Simulation summary

NiCu₄Au₃ (I4/mmm)
functional: DFT (r2SCAN)
computed bandgap: 0.0 eV

ScW₂Mo₃ (P4/mmm)
functional: DFT (r2SCAN)
N_3d(EF) of Sc in states/(eV·Sc atom): 0.68
N_5d(EF) of W in states/(eV·W atom): 0.27
N_4d(EF) of Mo in states/(eV·Mo atom): 0.74

Ba₂InZrTe₅ (Cmc2₁)
functional: r²SCAN+rVV10
centroid of the occupied Zr 4d PDOS (EF = 0): -2.66 eV
Te 5s electron count per atom (filled states): 1.8
centroid of the occupied Te 5s PDOS (EF = 0): -11.60 eV
Te 5p electron count per atom (filled states): 4.8
centroid of the occupied Te 5p PDOS (EF = 0): -3.15 eV

K₃U₂PuS₆ (C2/m)
functional: r²SCAN+rVV10
U local moment: 2.50 Bohr magnetons
Pu local moment: 4.91 Bohr magnetons

Ti₄V₉Al₁₁ (Cmmm)
functional: DFT (r2SCAN)
N_3d(EF) of Ti in states/(eV·Ti atom): 0.90
N_3d(EF) of V in states/(eV·V atom): 0.73
N_3p(EF) of Al in states/(eV·Al atom): 0.17

Rb₂Pu₂ZrTe₆ (C2/m)
functional: r²SCAN+rVV10
atomic volume: 39 Å³/atom

La6Ge2SiSe3 (C2/m)
functional: r²SCAN+rVV10
atomic volume: 30 Å³/atom

AgPdRhO4 (Imma)
functional: DFT (r2SCAN)
NN Pd–O separation: 2.03 angstrom
NN Rh–O separation: 2.04 angstrom
NN Ag–O separation: 2.22 angstrom

KCeSiS₄ (P2₁/m)
functional: r²SCAN+rVV10
average Bader volume per K atom: 21.3 Å^3
average Bader volume per Ce atom: 20.1 Å^3
average Bader volume per Si atom: 5.4 Å^3
average Bader volume per S atom: 32.0 Å^3

AgIn3Se5 (P1)
functional: r²SCAN+rVV10
hole effective mass mh* at 19° from the b* axis: 0.36 m₀
effective mass of holes at 9° to the a-axis: 0.85 m₀
mh at 17° to the (001) plane normal: 3.1 m₀

SrPt₂Sn₂ (P2₁/m)
functional: DFT (r2SCAN)
elastic stiffness constant C46: -10.0 GPa

GaSiF₅ (Immm)
functional: hybrid DFT (HSE06)
computed smallest direct gap: 4.94 eV
computed band gap with SOC: 4.91 eV

MgSn₄ (P2₁/c)
functional: DFT (r2SCAN)
resistivity × MFP, worst axis: 36.6 ×10⁻¹⁶ Ω m²

Y₂Ga₃Al (Fmmm)
functional: DFT (r2SCAN)
Al 3p electron count per atom (filled states): 2.3
centroid of the occupied Al 3p PDOS (EF = 0): -2.78 eV

Sr3Pt4Zn4 (Immm)
functional: DFT (r2SCAN)
shear elastic modulus: 25.6 GPa
Young's modulus: 69.4 GPa
Poisson's coefficient ν: 0.35
density ρ: 9.03 g/cm³
bulk modulus under hydrostatic loading: 74.8 GPa
AU: 0.28

KAuS₅ (Ibam)
functional: DFT (r2SCAN)
shear elastic modulus: 7.0 GPa
Young's modulus: 18.2 GPa
Poisson's coefficient ν: 0.30
density ρ: 3.67 g/cm³
bulk modulus under hydrostatic loading: 14.4 GPa
AU: 0.84

Fe2TiO5 (P1)
functional: r²SCAN+U
ΔHf: -2.3 eV per atom
measured: Fe2TiO5 (pseudobrookite, Cmcm): formation enthalpy = -1753.5 kJ/mol, or -2.2717 eV/atom (298 K)

Mn6O7F5 (P1)
functional: r²SCAN+U
n-type DOS effective mass: 1.8 m₀
electron effective density of states (Nc) at room temperature: 6.2e+19 cm⁻³
ΔE to next CB (same spin): 0.45 eV
hole mass: 2.4 m₀
mh* (DOS): 3.7 m₀
300 K effective density of valence-band states NV: 1.8e+20 cm⁻³

Sr2EuRuO6 (P21/c)
functional: DFT (r2SCAN)
energy offset ΔE to the next same-spin valence band: 0.06 eV

Cd2OS (Cm)
functional: DFT (r2SCAN)
Pugh's ratio B/G: 4.29
longitudinal wave velocity: 3.97 km/s
transverse acoustic velocity: 1.67 km/s
mean acoustic wave velocity: 1.89 km/s
Debye temperature: 207 K
minimum lattice thermal conductivity κ_min: 0.55 W/(m·K)

MgHfTeO6 (P-31c)
functional: DFT (r2SCAN)
splitting of the top two valence bands: 0.00 eV

PdPt₂AgB (P4/mmm)
functional: DFT (r2SCAN)
N(EF) with SOC: 0.10 per eV per atom

BaNb₂F₁₂ (P1)
functional: DFT (r2SCAN)
hole mass mh at 4 degrees from [1−10]: 12 m₀
hole mass mh at 4 degrees from [110]: 30 m₀

BaIrIn₃ (Pnma)
functional: DFT (r2SCAN)
resistivity × MFP, worst axis: 32.1 ×10⁻¹⁶ Ω m²

C₁₁H₉NO₂ (P-1)
functional: r²SCAN with spin–orbit coupling
SOC-induced valence-band spin splitting: 0.00 meV
linear-in-k valence-band spin-splitting parameter: 0.00 eV Å
CB spin splitting: 0.00 meV
linear spin-splitting coefficient of the conduction band: 0.00 eV Å

K2PbIn2O6 (C2/m)
functional: r²SCAN shifted to the HSE06 gap
optical absorption edge at 1 μm⁻¹ (direct transitions only): 3.56 eV
computed absorption edge offset above Eg: 0.44 eV
optical absorption edge at 10 μm⁻¹ (direct transitions only): 4.04 eV
linear absorption coefficient (direct transitions, 589 nm): 0.00 per μm
ideal solar conversion efficiency of a 0.5 micron thick PV cell without phonon-assisted absorption: 1.2 %

AuSn (I4/mmm)
functional: DFT (r2SCAN)
imaginary part of the interband dielectric function at 0.5 eV: 151
imaginary part of the interband dielectric function at 0.75 eV: 59
imaginary part of the interband dielectric function at 1 eV: 38
imaginary part of the interband dielectric function at 1.25 eV: 28
imaginary part of the interband dielectric function at 1.5 eV: 26
imaginary part of the interband dielectric function at 2 eV: 19

Sc₂Ni₅GaB₂ (P4/mbm)
functional: DFT (r2SCAN)
magnitude of CQ(Ga): 16.6 MHz
highest pure quadrupole resonance frequency of gallium: 8.32 MHz
zz component of the B electric-field-gradient tensor in its principal axis system: -0.23 ×10²¹ V/m²
boron electric field gradient (EFG) asymmetry parameter: 0.89
magnitude of CQ(B): 0.228 MHz
highest pure quadrupole resonance frequency of boron: 0.128 MHz

CoCrRuO₆ (P4₂nm)
functional: r²SCAN+U
magnitude of CQ(Cr): 17.6 MHz
highest pure quadrupole resonance frequency of chromium: 9.58 MHz
zz component of the Ru electric-field-gradient tensor in its principal axis system: 20.7 ×10²¹ V/m²
ruthenium electric field gradient (EFG) asymmetry parameter: 0.51
magnitude of CQ(Ru): 230 MHz
highest pure quadrupole resonance frequency of ruthenium: 65.9 MHz

SrHgCd₂F₈ (Pmmm)
functional: DFT (r2SCAN)
b-axis electron effective mass: 0.47 m₀
electron m* (∥ a): 0.49 m₀
electron effective mass along [001]: 0.59 m₀

BaNiScSe₃ (C2/m)
functional: DFT (r2SCAN)
ΔHf: -1.7 eV per atom

Ga2SnS4 (Cccm)
functional: DFT (r2SCAN)
linear pressure coefficient of Eg: -86.9 meV/GPa
computed V(dE_g/dV): 3.56 eV
computed V(∂Eg^dir/∂V): 1.79 eV
bulk modulus under hydrostatic loading: 41.0 GPa